formula, system, method, remark, magnetic moment per dopant atom [μB], local magnetic moment of In [μB], magnetic moment μ_NN on the neighbors of In [μB]
"cubic SiC (3C, F-43m) with 3.7% of the silicon atoms replaced by indium (1.8×10²¹ cm⁻³)", "periodic charge-neutral doping, pristine r2SCAN lattice constants, SOC not included", LAK on r²SCAN geometries, not checked against measurements; its carriers are neither clearly free nor bound, 0.94, 0.10, 0.32